α-cristobalite SiO2(101) with 4.9 single silanols per nm², band of the O-H stretch of OH bonded to Hf (the lower in wavenumber of 2 such; one mode per cell) at the reacting site after the step Hf-O-H* + SiCl4 → Hf-O-SiCl3* + HCl (earlier: HfCl4 binds at O-H and loses Cl as HCl, then H2O replaces the grafted group's Cl with OH, releasing HCl (three times)), 1.6 nm² cell by rev-vdW-DF2 (remark: not checked against measurements; the product may have lower forms) → infrared intensity (per cell, field normal to the surface) 17 km/mol